DFT results

crystal  space group  system  theory  remark  result
ordered Cs0.5Rb0.5NaTiO3  Amm2, orthorhombic  -  PBEsol  without LO-TO splitting  top zone-centre optical mode 798 cm-1
TiTe2 (titanium ditelluride)  Fd-3m, cubic  -  r2SCAN  doubtful  frequency of the lowest Γ-point optical mode (negative values denote imaginary frequencies) 72.36 cm-1
NaTlSe2  R3m, rhombohedral  -  PBEsol  -  compression modulus 37 GPa
Ca2FeCo3Si4  C222, orthorhombic  -  r2SCAN  -  volume per atom 15 Å³ per atom
SrLuAgS3  Cmcm  -  PBEsol  -  harmonic mean of the directional hole effective masses 0.503 m_0; G_VRH 23.95 GPa; E_Hill 63.39 GPa; highest Γ-point phonon frequency of the simulation cell 303.6 cm-1; ν_VRH 0.324; longitudinal sound velocity vl (polycrystalline) 3.909 km s⁻¹
AgInTe2  I-42d  +1.5% uniaxial strain along [110]  PET-MAD-S 1.6 (machine-learned potential)  -  frequency of the lowest Γ-point optical mode (negative values denote imaginary frequencies) 30.01 cm-1
TiPtPdZn  I-4m2, tetragonal  in the ScPtPdZn lattice  r²SCAN-L  -  electronic DOS in a window of about ±0.2 eV centered on the Fermi energy 0.636 states/eV per atom; average Fermi velocity 2.190 10⁵ m/s
ordered Hf0.5Zr0.5Ni2  F-43m, cubic  -  PBEsol  -  compression modulus 191 GPa